crystal & symmetry & system & method & remark & result \\
\hline
bare Ir(111) & - & O atom (bonded to H and C, and to Ir of the surface; donating an H bond to O) of intact adsorbed hexafluoroacetylacetone (enol), coverage 0.98 per nm² & PBEsol ΔSCF on r2SCAN+rVV10 geometries & not checked against measurements & core-level O 1s binding-energy shift (relative to O bonded to H and C in gaseous Hhfac, after adding the adsorbate-free surface's work function) -2.52 eV \\
amorphous ternary oxide containing indium and zinc in a mole ratio of 1 to 5 & - & O atom (bonded to 4 Zn; 3.64 Å from the defect) at interstitial H (charge -1; as a hydroxyl; nearest metals Zn at 2.4 Å, Zn at 2.5 Å, Zn at 2.5 Å, Zn at 2.5 Å and Zn at 2.6 Å) & DFT (r2SCAN) & such values missed their lab check; a learned potential made the glass; it may ionize in a larger cell; metals trap two of the electrons, and in HSE06 such forms are almost never as stable as charge +1 & C_Q(¹⁷O) 1.51 MHz; quadrupole asymmetry parameter η 0.17 \\
α-cristobalite SiO$_{2}$(101) surface with 4.9 single silanol groups per nm² & - & F atom (in F4H2NW; bonded to W; accepting 2 H bonds from O; one of 4 alike) of the adsorbed product of the step O-WF5* + NH3 → O-WF4(NH2)* + HF (earlier: WF6 binds at O-H and loses F as HF), coverage 0.61 × 10¹⁴ cm⁻² & PBEsol ΔSCF on r2SCAN+rVV10 geometries & its lab check passed, but had no case like this; the product may have lower forms & E$_{B}$(F 1s) (adsorbate-free surface E$_{vac}$ = 0, calibrated to one experimental line) 691.31 eV \\
bare Mo(110) & - & surface Mo atom (bonded to 10 Mo, and to O of the adsorbate; 0.1 Å above the adsorbate-free surface's top heavy atom; one of 2 alike) beside intact adsorbed CoCp(CO)2, coverage 0.89 per nm² & PBEsol ΔSCF on r2SCAN+rVV10 geometries & its lab check passed, but had no case like this & Mo 3d5/2 core-level binding energy relative to E$_{F}$ (calibrated against one experimental peak) 227.85 eV; Mo 3d5/2 binding energy shift relative to the substrate peak -0.05 eV \\
CHCHCHCHCHCH$_{2}$CHC* → CHCHCHCHCHCHCHC* + H* on the Al-terminated θ-CuAl$_{2}$(001) surface & - & - & r2SCAN+rVV10//rev-vdW-DF2 & not checked against measurements & reaction energy with each species adsorbed separately 0.37 eV \\
c-Si & - & Al–vacancy pair, total magnetic moment 2 μB for q = -1 and 1 μB for q = -2 & DD-r2SCAN + one-dimensional multiphonon theory with HSE06 coupling & the spin is unsure; it has rearranged away from the named sites; from an extrapolated curve; such values missed their lab check badly, and real capture can be far faster & σ$_{n}$(T = 300 K) for direct multiphonon capture of an electron at a defect of charge -1 2.8e-17 cm² \\
antipolar Pbca phase of ZrO$_{2}$ with 6.25% Ti substitution on the cation sublattice & - & +1% biaxial strain relative to the polar phase's (111) plane, lowest-energy orientation for this phase, one Zr$_{30}$Ti$_{2}$O$_{64}$ SQS cell & HSE06 on r2SCAN+rVV10 geometries & not checked against measurements & HOMO energy relative to the polar Pca2_1 film, anion-aligned -0.07 eV; CBM relative to the polar Pca21 film's CBM, anion-aligned -0.20 eV \\
FeSi-type RuSi & P213 & H on Si's site & DD-RSH-CAM & an unsure finite-size correction; spin-orbit coupling matters here, and is left out; a charge may not be stable; a less sure level; this method missed its lab check & (2−/3−) thermodynamic transition level above the valence band edge 0.18 eV; (2−/3−) thermodynamic transition level below the conduction band edge 0.28 eV \\
gas-phase dissociative ionization e⁻ + SiMe(NC4H8) → Si(NC4H8) + CH3⁺ + 2 e⁻ & - & ligand: pyrrolidino & ωB97M-V//ωB97X-D3(BJ) & not checked against measurements & thermodynamic threshold (T = 0 K) 12.91 eV \\
Pb_B defect in a freestanding h-BN monolayer & - & - & rev-vdW-DF2 & the conduction band edge is a weakly bound state; such values missed their lab check & donor ionization energy (+/0) 4.75 eV; (0/−) thermodynamic transition level below the conduction band edge 2.85 eV \\
amorphous In-Zn oxide (In:Zn = 1:2) & - & O atom (bonded to 3 In and 1 Zn at 1.95 to 2.26 Å), defect-free, quenched sample 1 & LAK on r2SCAN geometries & such values missed their lab check; a learned potential made the glass & C_Q(¹⁷O) 2.33 MHz \\
gas-phase reaction SiCl(OMe)3 → Si(OMe)3 + Cl & - & - & PBE0-D3(BJ) & - & initial-state Si-Cl bond length for the ligand that is lost 2.063 Å; Wiberg-Mayer bond order to the leaving group (total) 0.82; relaxed force constant (1/compliance constant) of the scissile bond 258 N/m; Bader fragment charge of the leaving ligand before dissociation -0.78 e; vertical bond dissociation energy, electronic energy only 504 kJ mol⁻¹ \\
lone niobium atom on a free-standing one-layer 1H-TaS$_{2}$ membrane with one missing S atom in the top face & - & at the saddle point for penetration through the sheet & rev-vdW-DF2 & - & deformation energy, E$_{def}$, of the 2D sheet 3.78 eV \\
electron-induced cleavage of a free GaCl(PH$_{3}$) molecule into neutral GaCl, the PH$_{3}$⁺ fragment ion and 2 outgoing electrons & - & - & r2SCAN-D4//ωB97X-D3(BJ) & not checked against measurements & thermodynamic threshold (T = 0 K) 9.83 eV \\
a 2-atom Mo cluster on monolayer 1T-PtSe2 & - & unreacted with the surface & HSE06+D3(BJ)//r2SCAN+rVV10 & the same calculation in r2SCAN+rVV10 missed its lab check; rests on an intact structure that is metastable against reacting with the surface & energy of the heaped or upright form less the flat-lying form 0.48 eV \\
WCl$_{6}$ + CH$_{3}$CH(CH$_{3}$)OH → W(CH$_{3}$CH(CH$_{3}$)O)Cl$_{5}$ + HCl (protonolysis, gas phase) & - & - & ωB97X-D3(BJ) & - & ΔS of reaction at 1 bar and 298 K -1.3 J/(mol K); ZPE correction to ΔH$_{rxn}$ -10.0 kJ mol⁻¹ \\
ClF$_{3}$⁻ formation by electron attachment to gas-phase ClF$_{4}$ with loss of a neutral fluorine atom & - & - & CCSD(T)//ωB97X-D3(BJ) & not checked against measurements & thermodynamic threshold (T = 0 K) -2.97 eV \\
O interstitial in amorphous In-Ga-O (In:Ga = 2:1) & - & charge 0, as a peroxide ion, with O bonded to Ga at 1.98 Å, In at 2.30 Å, In at 2.32 Å, and O bonded to Ga at 2.13 Å, In at 2.13 Å & DFT (r2SCAN) & a learned potential made the glass & bond distance R_O–O 1.469 Å; harmonic wavenumber of the highest localised defect vibration (host immobilised) 886 cm^-1; mean atoms-in-molecules (AIM) charge of that oxygen -0.71 e \\
cubic intermetallic PtAl & #198 & native Al interstitial, non-split, open-site interstitial, lowest E$_{f}$ of those found & r2SCAN + dilute-defect thermodynamics with r2SCAN vibrations & not checked against measurements & log10 of the equilibrium defect site fraction (per lattice site) at 400 °C, on-stoichiometry -35.4; log₁₀ of the thermal-equilibrium defect concentration per lattice site at 400 °C for an 0.2 at.% Al excess -28.7; log₁₀ of the thermal-equilibrium defect concentration per lattice site at 400 °C for an 0.2 at.% Pt excess -39.7 \\
AlH(CH$_{3}$)$_{2}$Cl* dissociation into AlH(CH$_{3}$)Cl* and CH$_{3}$* on the Al/Sc-terminated Al$_{3}$Sc(111) surface & - & - & harmonic transition-state theory on RPBE//rev-vdW-DF2 & - & log10(k$_{1}$/s⁻¹), forward step, T = 200 °C 2.2; log10(k$_{1}$/s⁻¹), forward step, T = 300 °C 4.0; log10(k$_{1}$/s⁻¹), forward step, T = 400 °C 5.2; 300 °C reverse rate constant per site at unit coverages, log10(k/s⁻¹) 5.3 \\
gaseous AlMe3(NCMe) & - & name: (acetonitrile)trimethylaluminium & B2GP-PLYP-D3(BJ)//ωB97X-D3(BJ) & not checked against measurements & VIE 8.63 eV; ionization energy (adiabatic) 7.60 eV; adiabatic electron affinity EA_ad 0.41 eV; vertical photodetachment energy of the anion 1.81 eV \\
the gas-phase dissociative electron attachment e⁻ + ZrF(OH) → Zr(OH) + F⁻ & - & - & ωB97M-V//ωB97X-D3(BJ) & not checked against measurements; a ground state's spin is unsure & thermodynamic threshold (T = 0 K) 3.24 eV \\
the third transition state in the aqueous cleavage of the Si-O bond of Si(OH)2-O in the ring Si(OH)2O(Si(OH)2O)3 (a cluster model of SiO2) by HF2⁻ & - & 3 further explicit waters, etchant at 1 mol/L, associative path; at this point: H transfer & B3LYP-D4/C-PCM & - & distance between the central Si and the leaving O 1.864 Å; magnitude of the imaginary vibrational frequency 408 cm^-1 \\
NH$_{2}$/NH-terminated amorphous Si$_{3}$N$_{4}$ (4.3 NH$_{2}$/nm², 4.3 NH/nm²) & - & reaction N-H* + SiH3(NiPr2) → N-SiH3* + HNiPr2 (SiH3(NiPr2) = (diisopropylamino)silane), A = 1.16 nm², P = 10 Pa & transition-state theory on rev-vdW-DF2//r2SCAN+rVV10 & this method missed its lab check on sticking probabilities; a lower path may exist; its edge-sharing tetrahedra may be unusually reactive; one patch of a glass that a learned potential made; the slab has a lower form & Arrhenius activation energy of the surface reaction starting from the adsorbed state at 250 °C 1.06 eV; log10(k/s⁻¹) from the adsorbed state at 250 °C 1.2; common logarithm of the rate coefficient for the reverse process (per second) at 250 °C -1.5; log10 of the fraction of impinging molecules that react at 250 °C -12.0 \\
cubic zirconium nitride ZrN & #225 & Ta on the Zr site & DFT (r2SCAN) & not checked against measurements & defect formation energy of dissolved Ta, chemical potentials fixed by bulk Ta and bulk Zr 1.93 eV \\
gas-phase reaction LaFCl2 → LaCl2 + F & - & - & ωB97M(2)//PBE0-D3(BJ) & not checked against measurements & bond-breaking enthalpy at 298 K 658.3 kJ mol⁻¹ \\
an N dangling bond (backed by three Ga) with added H near the interface of Al2SiO5 on GaN(0001) & - & 1.2 Å into the GaN from interface 2, the N face, (000-1), of GaN against Al2SiO5 & HISS & one site in one model; shallow levels aren't counted; a lower structure may be missing & stable defect charge at E$_{F}$ − E$_{V}$ = 0, with E$_{V}$ that of GaN 2 e; charge state with the lowest formation energy for E$_{F}$ at the CBM of GaN 0.00 e \\
dangling-bond center Ga2In≡As• with added F near the interface of Al$_{2}$O$_{3}$-capped In$_{0.5}$Ga$_{0.5}$As(110) & - & 1.0 Å into the In$_{0.5}$Ga$_{0.5}$As from interface 2, lower (110) face of In$_{0.5}$Ga$_{0.5}$As against Al$_{2}$O$_{3}$ & hybrid DFT (HSE06) & one site in one model; the site was built around H, so may be tight; a lower structure may be missing; the passivant also bonds to other atoms; not checked against measurements & passivation energy referenced to molecular F$_{2}$ (negative = exothermic, E$_{F}$ at mid-gap of In$_{0.5}$Ga$_{0.5}$As) -2.27 eV; passivation reaction energy (negative if exothermic) from HF, releasing 1/2 H2 (Fermi level at mid-gap of In0.5Ga0.5As) 0.64 eV \\
H$_{2}$PO$_{4}$⁻-assisted hydrolysis of the Si–N bond in Si(NH$_{2}$)$_{3}$-NH$_{2}$ (a silicon nitride cluster model) in aqueous solution & - & 3 additional explicit H₂O, etchant at 1 mol L⁻¹, associative reaction path & ωB97M-V/SMD//B3LYP-D4 & this method missed its lab check & G$_{rel}$ of the 3rd intermediate (adduct, T = 25 °C, zero at isolated reactants) 14.0 kJ mol⁻¹; ΔG of adduct intermediate IM4 with respect to the separate reactants at 25 °C 14.2 kJ mol⁻¹; relative free energy ΔG of the adduct IM5 at 25 °C (separated reactants taken as zero) -4.2 kJ mol⁻¹; free energy of the sixth intermediate, an adduct, with respect to the isolated reactants at 25 °C -52.8 kJ mol⁻¹; Gibbs energy of the sixth transition state relative to the separated reactants (Si-O breaks and H transfer, 25 °C) 5.2 kJ/mol; relative Gibbs energy of adduct IM7 at 25 °C (separated reactants = 0) -51.0 kJ mol⁻¹ \\
second transition state in the aqueous cleavage of the Si-Si bond of SiH2(OH)-SiH2SiH3 (a cluster model of silicon) by F⁻ & - & 3 further explicit waters, etchant at 1 mol/L, associative path; at this point: Si-Si breaks & B3LYP-D4/C-PCM & - & Si-Si bond distance (bond to the leaving group) 3.006 Å; magnitude of the imaginary vibrational frequency 144 cm^-1 \\
the reaction SiBr2N(CH3)2* → N(CH3)2* + SiBr2* on Si-terminated TiSi(210) (axes b < c < a) & - & - & harmonic transition-state theory on rev-vdW-DF2 & this method missed its lab check on barriers & log10(k$_{1}$/s⁻¹), forward step, T = 200 °C 4.2; log10(k$_{1}$/s⁻¹), forward step, T = 300 °C 5.6; log10(k$_{1}$/s⁻¹), forward step, T = 400 °C 6.6; 300 °C reverse rate constant per site at unit coverages, log10(k/s⁻¹) 8.1 \\
ferroelectric orthorhombic (Pca2_1) Hf$_{0.5}$Zr$_{0.5}$O$_{2}$(111) sandwiched between short-circuited Mo(111) electrodes & - & 6 cation planes thick, ordered alloy, bcc Mo strained to fit the film, abrupt single-domain model, polarization counted from cubic fluorite, at the interface that the polarization points away from & r2SCAN+rVV10 & not checked against measurements; the electrode is strained by up to 7.2% & density of atomic contacts across the interface between film-side Zr and electrode-side Mo 15.5 per nm²; length of the shortest contact between zirconium in the film and molybdenum in the electrode 2.93 Å; average Zr–Mo contact length (Zr in the film, Mo in the electrode) 3.43 Å \\